First-principles data

We ran r²SCAN+rVV10 shifted to the HSE06 gap on ordered In0.5Al0.5Sb (space group P-4m2) and found that its ordinary index no at 589 nm (E ⊥ c) is 4.39 and its real part of the refractive index for E ∥ c at 589 nm is 4.34.

We ran DFT-r2SCAN on Al1 Ir1 O6 Ru1 (space group P-31c) and found that its shortest Al–O bond length is 1.88 Å, its shortest Ir–O bond length is 1.97 Å and its shortest Ru–O bond length is 1.97 Å.

We ran r²SCAN+rVV10 shifted to the HSE06 gap on Pr1 Rb1 Se4 (space group P4/nbm) (remark: 4f levels left out) and found that its calculated absorption edge offset above Eg is 0.92 eV, its direct optical absorption onset E_onset at 10 μm⁻¹ is 2.75 eV, its absorption coefficient at 589 nm from direct transitions is 0.00 per μm and its ideal solar cell efficiency η (thickness L = 0.5 μm, direct absorption) is 8.9 %.

When Br5 K1 Mn1 Sr1 (space group C2/c) is calculated with r²SCAN+U+rVV10, the manganese site moment is 4.43 Bohr magnetons.

When Ni1 Pt3 V2 (space group Cmmm) is calculated with DFT-r2SCAN, the ωp is 2.90 eV, the rms band velocity at the Fermi level is 2.23 ×10⁵ m/s, the ρ·λ is 14.9 ×10⁻¹⁶ Ω m², the ωp,min is 2.66 eV, the max. plasma freq. is 3.21 eV and the ρ × λ (best axis) is 12.8 ×10⁻¹⁶ Ω m².

When YScAg4 (space group C2/m) is calculated with DFT-r2SCAN, the ΔEf is -0.3 eV atom⁻¹.

We ran DFT-r2SCAN on Ruddlesden-Popper Sr2TiO4 (space group I4/mmm) and found that its E(VB) − E(VB−1) is 0.13 eV.

When C3 Mn1 Sc2 (space group Pbam) is calculated with DFT-r2SCAN, the average Bader volume of Sc is 9.4 Å3, the average Bader volume of Mn is 9.9 Å3 and the average Bader volume of C is 12.8 Å3.

When V5MoCr4 (space group P4/mmm) is calculated with DFT-r2SCAN, the electric field gradient Vzz at Mo is -1.71 ×10²¹ V/m², the ηQ(Mo) is 0.00, the size of the Mo NMR quadrupolar coupling CQ is 0.911 MHz and the highest Mo NQR frequency is 0.273 MHz.

When Ba2AgZn2 (space group Amm2) is calculated with DFT-r2SCAN, the reflectance dip wavelength is 630 nm and the reflectivity at the dip wavelength is 57 %.

We ran r²SCAN+rVV10 on Ca2 Pb1 S4 Sr1 (space group Imma) and found that its E(VB) − E(VB−1) is 0.34 eV.

When As3 Cu1 Hf2 (space group P-4m2) is calculated with DFT-r2SCAN, the interband ε2 at 3 eV is 9.9 and the interband ε2 at 5 eV is 13.